With LDA, we obtain for MoGeO4(110) (I41md) (6.8 Å thick layer) a magnetic moment of 0.00 μB per atom.
Calculations on a 2D form of iridium nickel selenide (IrNi3Se8) (P-3m1) (1-layer slab) with MS-PBEl yield a computed Eg of 0.00 eV.
With MACE-MPA-0 (machine-learned potential), we obtain for intermetallic TaW3 (Immm) (remark: without LO-TO splitting) an ω_max(Γ) of 203 1/cm.
Calculations on LiLa2SbO6(010) (P21/c) (8.6 Å thick layer) with HSE06 yield an E_vac − E_VBM of 6.47 eV.
With PBEsol, we obtain for a sheet of BeSe a computed largest energy gap near the Fermi level of 2.934 eV and a computed highest occupied to lowest unoccupied eigenvalue gap of 2.934 eV.
With r²SCAN+D3(BJ), we obtain for the Ca(Sr) defect in strontium palladium antimonide (SrPdSb) (I41md) (1 in every 10 substituted) a substitutional energy of 0.24 eV.
Calculations on the Li(Mg) defect in intermetallic BaMgAl3 (I-4m2) (1 in every 9 substituted) with r2SCAN yield a unit-cell edge length a of 4.619 Å, a cell parameter along the c axis of 11.80 Å, an avg. dopant–NN distance (4 neighbors) of 2.767 Å and a volume change per atom of -0.217 %.
Calculations on intermetallic TiCuSn4 (P4/mcc) with r2SCAN yield an elastic modulus C33 of 131.3 GPa, an elastic modulus C44 of 13.27 GPa, an isotropic Poisson ratio (VRH) of 0.350, a vL (polycrystal) of 3.872 km s⁻¹, an isotropic aggregate VS of 1.858 km s⁻¹ and a Debye temperature ΘD from the average sound velocity of 225.3 K.
With RS-DDH, we obtain for the As(O) defect (3-fold site) in YSeO3F (P21/m) (8.33% As doping) a computed highest occupied to lowest unoccupied eigenvalue gap of 3.239 eV, a net spin magnetization integrated over the cell of 1 Bohr magnetons and a maximum local spin moment of 0.407 Bohr magnetons.
Calculations on the P(S) defect (site 1 of 3) in ordered W0.25Mo0.75S0.75Te1.25 (Pm) (16.7% P doping) with HSE06 yield a computed largest energy gap near the Fermi level of 0.488 eV and a computed highest occupied to lowest unoccupied eigenvalue gap of 0.000 eV.
Calculations on the (11-20) facet of lead manganese chloride (PbMn2Cl6) (P-31m) (12.9 Å thick layer) with PBEsol yield a conduction band minimum below the vacuum level of 4.26 eV.
With PET-OMat-S (machine-learned potential), we obtain for the Cu(Ni) defect in intermetallic HfPdNiAl (P63mc) (1 in every 8 substituted) a substitutional energy of 0.55 eV.
With r2SCAN, we obtain for intermetallic LiNbFeSn(110) (F-43m) (8.6 Å thick layer) a magnetic moment of 0.25 μB per atom.
Calculations on yttrium aluminum oxide (Y3AlO6) (R-3) with HSE06 yield a computed largest energy gap near the Fermi level of 6.365 eV and a computed highest occupied to lowest unoccupied eigenvalue gap of 6.365 eV.
With PBEsol, we obtain for the neutral V(Au) defect in intermetallic PtAuAl4 (P4/mmm) (24 atoms/cell) a N(E) within ~0.4 eV of EF of 0.395 states/eV per atom.
With PBEsol, we obtain for BeCN2(110) (I-42d) (5.4 Å thick layer) a conduction band minimum below the vacuum level of 1.91 eV.